First-principles data

With GGA-PBEsol, we obtain for the orthorhombic barium zinc oxysulfide(100) surface (Cmcm) (9.8 Å film) a computed direct gap E$_g$,dir of 2.010 eV.